DFT results

Crystal & Symmetry & System & Theory & Remark & Energy of substitution [eV] \\
\hline
W2SSeTe2 & P3m1 & Bi substituting for Se, 1 in 4 & SOGGA11 & doubtful: it includes the strain energy of another functional's geometry & 2.06 \\